Simulation summary

crystal & space group & case & method & remark & result \\
\hline
CuSr$_2$O$_2$At & R$\bar{3}$m & - & HSE06 hybrid DFT & - & calculated largest energy gap near the Fermi level 3.301 eV; calculated electronic gap between occupied and empty levels 3.301 eV \\
La$_5$Ge$_2$Te & Fmmm & Bi$_{\mathrm{Ge}}$ (site 2 of 2), 1 out of 8 & MS1 & doubtful: it includes the strain energy of another functional's geometry & energy of substitution 0.04 eV \\
MgSr$_8$Ba$_2$ & C2/m & (110) facet, 18.2 Å thick film & HSE06 hybrid DFT & doubtful: it includes the strain energy of another functional's geometry & surface formation energy 0.36 J m-2 \\
Zr$_2$HfS$_3$Se$_3$ & - & Cl$_{\mathrm{S}}$ in a sheet, 1 out of 12 & DFT (PBEsol) & - & calculated largest energy gap near the Fermi level 0.603 eV; calculated electronic gap between occupied and empty levels 0.000 eV \\
Ga2Te5 & I4/m & Mo substituting for Ga, 1 in 8 & HSE06 hybrid DFT & - & calculated electronic gap between occupied and empty levels 0.578 eV; total magnetization of the cell 1 μ_B; maximum spin magnetic moment on a single atom 0.863 μ_B \\
Al$_3$ZnCa$_3$Ge$_2$ & P$\bar{6}$2m & (10$\bar{1}$0) facet, 18.1 Å thick film & r2SCAN+SOC & doubtful: it includes the strain energy of another functional's geometry & surface formation energy 0.95 J m-2 \\
PdTl$_2$FBr$_3$ & Amm2 & I$_{\mathrm{Br}}$ (site 1 of 2), 1 out of 12 & HISS & doubtful & calculated largest energy gap near the Fermi level 2.053 eV \\
In$_2$CuSe$_3$Cl & P1 & - & DFT (PBEsol) & - & calculated largest energy gap near the Fermi level 0.571 eV; calculated electronic gap between occupied and empty levels 0.571 eV \\
Hf$_8$C$_3$N$_2$ & C2/m & neutral V$_{\mathrm{C}}$ (site 2 of 2), 26 atoms per supercell, pure elements as reference & SCAN+rVV10 & doubtful: it includes the strain energy of another functional's geometry & defect formation energy 3.55 eV \\
MgCa$_2$AsSb & Cmc2$_1$ & - & PET-OMAD-S+D3(BJ) (machine-learned potential) & - & V/N 25.7 Å^3/atom \\
V$_4$Se$_3$S$_5$ & Cm & - & PBEsol+DMFT & - & calculated energy band gap 0.00 eV \\
RhLaAsO & P4/nmm & Si$_{\mathrm{As}}$, 1 out of 8 & PBEsol+DMFT & - & largest long-lived d-shell local moment in the paramagnetic state 0.123 μ_B; largest instantaneous d-shell moment m$_{inst}$ 1.218 μ_B \\